## Ag2MnSbSe4 [Pmn21, #31], V_{Se}^{0} (site 1 of 3), calculated in a cell of 32 atoms
DFT-HSE06 results
net spin magnetic moment per cell: 18.08 μB
maximum site-projected spin moment: 4.429 μB

## Mg4La5Al [P4/mmm], neutral Mg-on-Al antisite, 40-atom cell, from the pure elements
DFT-r2SCAN results
formation energy: 0.46 eV

## wolframite-type magnesium molybdate (110), thickness t = 7.2 Å
DFT-HSE06 results
surface energy per unit area: 0.61 J/m²

## Pt3Se5Te3Zr [P3m1, #156], V_{Se}^{0} (site 1 of 5), calculated in a cell of 36 atoms
rVV10 results
density of states within about 0.4 eV of the Fermi energy: 0.408 states/eV per atom

## cesium strontium chloride [P4/mbm, #127], Se_{Cl} (2-fold site), 1 out of 18
DFT-HSE06 results
unit-cell edge length a: 7.907 Å
cell length c: 5.836 Å
average bond length at the dopant site (2 nearest neighbors): 3.049 Å
relative change in volume per atom: 1.154 %

## magnesium sulfate (110) [I41/amd, #141], thickness t = 9.3 Å
r2SCAN+rVV10 results
surface energy per unit area: 0.73 J/m²

## Ag2GeHgS3Se (010) [Cm, #8], thickness t = 7.9 Å
DFT-PBEsol results
ionization energy: 6.10 eV

## AuPt5V4 (110) [P4/mmm, #123], thickness t = 5.7 Å
r2SCAN+SOC results
remark: doubtful: it includes the strain energy of another functional's geometry
surface energy per unit area: 2.49 J/m²

## HgPPd5 [P4/mmm, #123], V_{Hg}^{0}, pure-element reservoirs, 28-atom supercell
PET-OMat-S (machine-learned potential) results
formation energy: 1.80 eV

## Ni2V3 (101) [I4/mmm, #139], thickness t = 9.9 Å
DFT-r2SCAN results
density of states within about 0.2 eV of the Fermi energy: 1.179 states/eV per atom

## AlCu6Zn [P-6m2, #187], Zn_{Cu}^{0} (site 2 of 2), calculated in a cell of 24 atoms
DFT-r2SCAN results
density of states within about 0.4 eV of the Fermi energy: 0.286 states/eV per atom

## Ag2Au3Mg2Pd5 [C2/m, #12]
MS-PBEl results
calculated VBM–CBM gap: 0.00 eV

## Cd6SSeTe4 [Cm], neutral Te vacancy (site 2 of 4), 24-atom cell, from the pure elements
WC results
remark: doubtful: it includes the strain energy of another functional's geometry
formation energy: 2.43 eV

## PtSnTe [Pca21], (100) surface, 13.0 Å film
r2SCAN+SOC results
remark: doubtful: it includes the strain energy of another functional's geometry
surface energy per unit area: 0.86 J/m²

## Al6CuRh5 (001) [Immm, #71], thickness t = 12.8 Å
DFT-HSE06 results
remark: doubtful: it includes the strain energy of another functional's geometry
surface energy per unit area: 1.75 J/m²

## HLuTe [P-6m2, #187]
DFT-r2SCAN results
calculated direct gap E_g,dir: 1.869 eV

## AlPb2Ti5 (100) [I4/mcm, #140], thickness t = 10.6 Å
DFT-PBEsol results
surface energy per unit area: 1.63 J/m²

## BFe6Ga2 [P-62m, #189]
PET-OMat-S (machine-learned potential) results
formation enthalpy: -0.17 eV per atom

## FeNb14Pt [P4/mmm, #123]
DFT-HSE06 results
density of states within about 0.4 eV of the Fermi energy: 0.674 states/eV per atom

## ZrTa3C4 [Pmmm], Hf substituting for Zr, 1 in 4
DFT-HSE06 results
remark: doubtful: it includes the strain energy of another functional's geometry
substitution energy E_sub: -0.10 eV

## Mg2Cd2Zn4Te5Se3 [Pm]
DFT-HSE06 results
density ρ: 5.007 g cm⁻³
average nearest-neighbour interatomic distance: 2.594 Å
unit-cell edge length a: 7.530 Å
lattice parameter b: 4.355 Å
cell length c: 14.48 Å
conventional unit cell angle β: 100.1 degrees

## AgS2Y [P3m1, #156], Y_{Ag}^{0}, calculated in a cell of 36 atoms
DFT-HSE06 results
calculated largest eigenvalue gap in the neighborhood of the Fermi level: 2.869 eV
calculated E_LUMO − E_HOMO: 0.000 eV

## GaIn9Sn2 [P4/mmm, #123], Ga_{In}^{0} (site 3 of 4), calculated in a cell of 24 atoms
DFT-HSE06 results
density of states within about 0.4 eV of the Fermi energy: 0.432 states/eV per atom

## SSeSiSn2Te2 [Cm, #8]
RPA@r2SCAN results
remark: doubtful: the cell and its end members may not have kept one structure
enthalpy of mixing ΔH_mix from the Cm end members Sn2SiSe3S and Sn2SiTe3S: 24.32 meV/atom

## NNi2W3 [P4132, #213], N_{Ni}^{0}, calculated in a cell of 24 atoms
optPBE-vdW results
density of states within about 0.4 eV of the Fermi energy: 0.580 states/eV per atom

## CaPb2O2Cl2 [C2/m], sheet, 1 layer
vdW-DF2 results
energy of cleavage: 0.39 J/m²

## Ag2AlY3 [P-3m1, #164]
PET-OMat-S (machine-learned potential) results
isotropic shear modulus μ (Hill approximation): 26.83 GPa
modulus of elasticity (Hill average): 70.54 GPa
C11: 103.5 GPa
C12: 48.34 GPa
C13: 38.82 GPa
C33: 111.3 GPa

## AgCd2AlS4 [Ama2]
DFT (LDA) results
calculated VBM–CBM gap: 0.70 eV

## Y6Sc6ON11 [C2], middle pair
DFT-HSE06 results
calculated largest eigenvalue gap in the neighborhood of the Fermi level: 1.002 eV
calculated E_LUMO − E_HOMO: 0.000 eV

## silicon (311), H-capped slab of thickness 6.6 Å
DFT (LDA) results
EA: 3.61 eV

## Ba2O2RuSe2 (010) [C2/m, #12], thickness t = 4.0 Å
DFT-r2SCAN results
calculated VBM–CBM gap: 0.52 eV

## ZrNiCuZn [F-43m], Mn substituting for Ni, 1 in 8
r2SCAN+rVV10 results
density of states within about 0.4 eV of the Fermi energy: 0.655 states/eV per atom
spin polarization near the Fermi level: -2.42 %
net spin magnetic moment per cell: 3.378 μB
maximum site-projected spin moment: 3.940 μB